First-principles data

| Compound | Case | Method | Remark | Result |
|---|---|---|---|---|
| aqueous equilibrium [Ca(H2O)9]²⁺ + C2H4O7P2⁴⁻ ⇌ [Ca(C2H4O7P2)(H2O)4]²⁻ + 5 H2O | ligand, in any protonation state: 1-hydroxyethane-1,1-diphosphonate | ωB97M-V/SMD//B3LYP-D4 with no outer waters | this method missed its lab check; the method's mean absolute error on like measurements is 8.1 log units | binding constant expressed as log10 K at 25 °C 24.9; Δ_rG⦵(25 °C) -142.3 kJ mol⁻¹ |
| the aqueous equilibrium [Zn(NH3)2(H2O)4]²⁺ + NH3 ⇌ [Zn(NH3)3(H2O)3]²⁺ + H2O | - | DLPNO-CCSD(T)/CBS//B3LYP-D4 plus ωB97M-V/SMD solvation with no outer waters | the same calculation in ωB97M-V/SMD missed its lab check; the method's mean absolute error on like measurements is 9.5 log units | binding constant expressed as log10 K at 25 °C 4.4 |
| [Ni(H2O)6]²⁺ + C3H10N2 = [Ni(C3H10N2)(H2O)4]²⁺ + 2 H2O (aqueous) | ligand, in any protonation state: 1,3-diaminopropane | LC-ωPBE-D3(BJ)/SMD//B3LYP-D4 with no outer waters | the same calculation in ωB97M-V/SMD missed its lab check; the method's mean absolute error on like measurements is 8.8 log units | binding constant expressed as log10 K at 25 °C 16.6 |
| anation of [NiF3(H2O)3]⁻ by F⁻ to [NiF4(H2O)2]²⁻ in aqueous media (leaving group H2O) | - | LC-ωPBE-D3(BJ)/SMD//B3LYP-D4 with no outer waters | the same calculation in ωB97M-V/SMD missed its lab check; the method's mean absolute error on like measurements is 8.8 log units; a species may have a lower form | binding constant expressed as log10 K at 25 °C 5.5 |
| substitution of H3SiO4⁻ for H2O in aqueous [Al(H2O)6]³⁺ to form [Al(H3SiO4)(H2O)5]²⁺ | ligand, in any protonation state: silicate | LC-ωPBE-D3(BJ)/SMD//B3LYP-D4 with no outer waters | the same calculation in ωB97M-V/SMD missed its lab check; the method's mean absolute error on like measurements is 8.8 log units | binding constant expressed as log10 K at 25 °C 20.1 |
| aqueous ligand exchange [La(H2O)9]³⁺ + C2H6O7P2²⁻ → [La(C2H6O7P2)(H2O)6]⁺ + 3 H2O | ligand, in any protonation state: 1-hydroxyethane-1,1-diphosphonate | r²SCAN-D4/SMD//B3LYP-D4 with 12 explicit outer waters | the same calculation in ωB97M-V/SMD missed its lab check; the method's mean absolute error on like measurements is 1.9 log units | binding constant expressed as log10 K at 25 °C 8.9 |
| the aqueous equilibrium [La(H2O)9]³⁺ + C5H7O2⁻ ⇌ [La(C5H7O2)(H2O)7]²⁺ + 2 H2O | ligand, in any protonation state: acetylacetonate | LC-ωPBE-D3(BJ)/SMD//B3LYP-D4 with no outer waters | the same calculation in ωB97M-V/SMD missed its lab check; the method's mean absolute error on like measurements is 8.8 log units | binding constant expressed as log10 K at 25 °C 12.2 |
| [Al(H2O)6]³⁺(aq) + Cl⁻(aq) ⇌ [AlCl(H2O)5]²⁺(aq) + H2O | - | PBE0-D3(BJ)/SMD//B3LYP-D4 with 12 explicit outer waters | the same calculation in ωB97M-V/SMD missed its lab check; the method's mean absolute error on like measurements is 2.2 log units | binding constant expressed as log10 K at 25 °C -4.3 |
| ligand exchange reaction [Cu(H2O)6]²⁺ + C3H3NS → [Cu(C3H3NS)(H2O)5]²⁺ + H2O in water | ligand, in any protonation state: thiazole | ωB97M-V/C-PCM//B3LYP-D4 with no outer waters | the same calculation in ωB97M-V/SMD missed its lab check | binding constant expressed as log10 K at 25 °C 5.2 |
| binding of the C2H3O2⁻ anion to [Ce(C2H3O2)(H2O)7]²⁺ yielding [Ce(C2H3O2)2(H2O)6]⁺ + H2O in water | ligand, in any protonation state: acetate | r²SCAN-D4/SMD//B3LYP-D4 with no outer waters | the same calculation in ωB97M-V/SMD missed its lab check; the method's mean absolute error on like measurements is 8.8 log units; Ce's f orbital was held fixed, which can move it by several kJ/mol | binding constant expressed as log10 K at 25 °C 7.1 |
| ligand exchange reaction [Zn(C3H4N2)(H2O)5]²⁺ + C3H4N2 → [Zn(C3H4N2)2(H2O)4]²⁺ + H2O in water | ligand, in any protonation state: imidazole | LC-ωPBE-D3(BJ)/SMD//B3LYP-D4 with no outer waters | the same calculation in ωB97M-V/SMD missed its lab check; the method's mean absolute error on like measurements is 8.8 log units | binding constant expressed as log10 K at 25 °C 3.9 |
| aqueous 1:1 reaction of [Fe(H2O)6]³⁺ with the C2H6O7P2²⁻ anion yielding [Fe(C2H6O7P2)(H2O)5]⁺ plus H2O | ligand, in any protonation state: 1-hydroxyethane-1,1-diphosphonate | PBE0-D3(BJ)/SMD//B3LYP-D4 with 12 explicit outer waters | the same calculation in ωB97M-V/SMD missed its lab check; the method's mean absolute error on like measurements is 2.2 log units | binding constant expressed as log10 K at 25 °C 9.5 |
| the aqueous equilibrium [Ag(H2O)4]⁺ + I⁻ ⇌ [AgI(H2O)] + 3 H2O | - | PBE0-D3(BJ)/SMD//B3LYP-D4 with 12 explicit outer waters | the same calculation in ωB97M-V/SMD missed its lab check; the method's mean absolute error on like measurements is 2.2 log units | binding constant expressed as log10 K at 25 °C 6.4 |
| the aqueous equilibrium [Ni(H2O)6]²⁺ + CH4N2O ⇌ [Ni(CH4N2O)(H2O)5]²⁺ + H2O | ligand, in any protonation state: urea | ωB97M-V/SMD//B3LYP-D4 with 12 explicit outer waters | this method missed its lab check; the method's mean absolute error on like measurements is 1.8 log units; a structure keeps a stray imaginary mode | binding constant expressed as log10 K at 25 °C 0.8; Δ_rG⦵(25 °C) -4.6 kJ mol⁻¹ |
| formation of [In(C2H7NO)2(H2O)2]³⁺ from [In(C2H7NO)(H2O)4]³⁺ and C2H7NO in aqueous solution with release of 2 H2O | ligand, in any protonation state: ethanolamine | r²SCAN-D4/SMD//B3LYP-D4 with 12 explicit outer waters | the same calculation in ωB97M-V/SMD missed its lab check; the method's mean absolute error on like measurements is 1.9 log units; a structure keeps a stray imaginary mode | binding constant expressed as log10 K at 25 °C 2.9 |
| the aqueous equilibrium [Cu(NO3)(H2O)5]⁺ + NO3⁻ ⇌ [Cu(NO3)2(H2O)4] + H2O | ligand, in any protonation state: nitrate | ωB97M-V/SMD//B3LYP-D4 with no outer waters | this method missed its lab check; the method's mean absolute error on like measurements is 8.1 log units | binding constant expressed as log10 K at 25 °C 1.0; Δ_rG⦵(25 °C) -5.6 kJ mol⁻¹ |